Calculated properties

At the rev-vdW-DF2 level, the reaction Al(N(CH3)2)(iPr-amd)* → Al(iPr-amd)* + N(CH3)2* on Al/Co-terminated CoAl(110) (iPr-amd: N,N'-diisopropylacetamidinate) shows a Al-N distance in the transition state (breaking bond) of 2.44 Å, a magnitude of the transition state's imaginary frequency (rigid slab) of 95 cm-1, a net Bader charge on the adsorbate in the transition state of 0.24 e and a zero-point correction to the forward barrier of -0.05 eV. At the rev-vdW-DF2 level, AlH(N(CH3)2)* → AlH* + N(CH3)2* on Al/Ir-terminated IrAl(110) (remark: the barrier may be far too high, as the path may not begin at the reactant's lowest pose) shows a Al-N distance in the transition state (breaking bond) of 2.54 Å, a magnitude of the transition state's imaginary frequency (rigid slab) of 164 cm-1, a net Bader charge on the adsorbate in the transition state of 0.61 e and a zero-point correction to the forward barrier of -0.03 eV. According to rev-vdW-DF2, the reaction Al(N(CH3)2)2* → Al(N(CH3)2)* + N(CH3)2* on Al-terminated Al3Ti(110) has a Al-N distance in the transition state (breaking bond) of 3.14 Å, a magnitude of the transition state's imaginary frequency (rigid slab) of 156 cm-1, a net Bader charge on the adsorbate in the transition state of -1.27 e and a zero-point correction to the forward barrier of -0.06 eV. At the rev-vdW-DF2 level, N(CH3)2 transfer from adsorbed Al(N(CH3)2)2Cl to the Al-terminated Al3Ta(110) surface to leave adsorbed Al(N(CH3)2)Cl shows a Al-N distance in the transition state (breaking bond) of 2.85 Å, a magnitude of the transition state's imaginary frequency (rigid slab) of 179 cm-1, a net Bader charge on the adsorbate in the transition state of -1.20 e and a zero-point correction to the forward barrier of -0.04 eV.